Calculated properties

GeSn7 (space group P-43m) by r2SCAN → density of states within about 0.2 eV of the Fermi energy 0.055 states/eV per atom